Simulation summary

LiCaYF<sub>6</sub> (P-6, hexagonal) by r2SCAN → volume 11.6 Å³/atom
LaC6 (P63/mmc) by r2SCAN → net moment 0.00 μB/atom
MnCrS<sub>2</sub>Cl (Pnma, orthorhombic) by r²SCAN+rVV10 → energy of formation -1.13 eV/atom
Gd<sub>3</sub>CHSe<sub>2</sub> (R3m, rhombohedral) by PBE → net moment 1.00 μB/atom
PdPt<sub>2</sub>Ag (R-3m, rhombohedral) by r2SCAN → volume 15.6 Å³/atom
WMnB<sub>2</sub> (I4<sub>1</sub>md, tetragonal) by r2SCAN → net moment 0.00 μB/atom
NaCrON (Pna21) by r2SCAN → density 3.30 g/cm³, energy above competing phases 171 meV/atom, cohesive energy 4.30 eV/atom, states at Fermi level 0.15 per eV per atom
Cs<sub>3</sub>GdI<sub>6</sub> (P-31c, trigonal) by PBE → largest atomic moment 6.92 μB, magnetisation 0.13 T, lead of parallel spins over the best other order 0.0 meV per magnetic atom